Calculated properties

compound, symmetry, system, method, remark, result
Ag2CdO4, I4_1/a, -, PBE0, -, theoretical band gap 2.82 eV
WAs2, C2/m, +2% uniaxial strain along [010], LDA, -, DOS within ~0.2 eV of EF 0.421 states/eV per atom
O3RaTi, Pm-3m, -, PBEsol, -, "relative permittivity εr (electronic contribution, averaged over directions) 6.935; n∞ (orientational average) 2.633; birefringence Δn (ne − no) 0.000"
sodium tin bromide, Cmc2_1, ε_biax = +0.5% in the (010) plane, HLE16, -, theoretical band gap 3.33 eV
Rb2TeSOF4, Cm, -, PBEsol, -, volume per atom 20.1 Å^3/atom
AgAu5In2, I4/mmm, -, SOGGA, -, formation energy -0.13 eV per atom
Ag5Cu4, I4/mmm, -, r2SCAN, without LO-TO splitting, highest phonon wavenumber at q = 0 (without LO–TO splitting) 182 1/cm
In3Ir2Mg3Pt, P-62m, -, r2SCAN, -, cell parameter a 7.600 Å; lattice parameter c 3.182 Å; density ρ 10.40 g/cm³; mean distance to the closest neighbouring atom 2.742 Å
Ga2PtRuTi2, P-6m2, -, HSE06, doubtful: it includes the strain energy of another functional's geometry, formation energy -0.77 eV per atom
ilmenite-type sodium manganese trichloride, -, ε_biax = +3% in the (11-20) plane, revM11, -, theoretical band gap 10.18 eV
PdNiGe, P4/nmm, +1% uniaxial strain along [110], r²SCAN+rVV10, -, DOS within ~0.2 eV of EF 0.160 states/eV per atom; strain energy 0.870 meV per atom; uniaxial stress σ (positive in tension) 2.070 GPa
Ge2P3SbZn2, C2, under uniaxial strain of -2.4% in the [010] direction, PBEsol, -, lowest zone-centre optic mode frequency (negative when imaginary) 73.09 1/cm
MoS3SeTi, P3m1, under uniaxial strain of +0.75% in the [11-20] direction, r²SCAN+D3(BJ), -, lowest zone-centre optic mode frequency (negative when imaginary) 29.47 1/cm
CV6Zn2, I4/mmm, -, r2SCAN, -, lowest zone-centre optic mode frequency (negative when imaginary) 89.38 1/cm
BaCa2Y, P4/mmm, -, PBEsol, without LO-TO splitting, highest phonon wavenumber at q = 0 (without LO–TO splitting) 158 1/cm
CGa4N2O, I-42m, -, sX-LDA, -, theoretical lowest direct bandgap 2.503 eV